Calculated properties

r²SCAN on HSE06 geometries run on rutile germania [P42/mnm], Cr_Ge, charge +1, spin 1/2, about D2h symmetry, nucleus: Ge with 6 O at 1.86 to 1.92 Å, 3.44 Å from the atom with the most spin, mean of 4 alike finished: CQ(⁷³Ge) = 15.1 MHz, net unpaired spin inside the atomic Voronoi polyhedron = 0.001 electrons